DFT results

Crystal; System; Theory; Remark; Nuclear quadrupole coupling constant (NQCC) of gallium-69 [MHz]; Integrated spin magnetization in the atom's Voronoi volume [electrons]
wurtzite GaN; nitrogen-iron pair (Nᵢ–Fe_{Ga}), charge +2, spin 2, about C1 symmetry, nucleus: Ga with 4 N at 1.93 to 1.96 Å, 3.2 Å from the atom with the most spin, mean of 2 alike; PBEsol on HSE06 geometries; may be spin-contaminated; -7.49; 0.014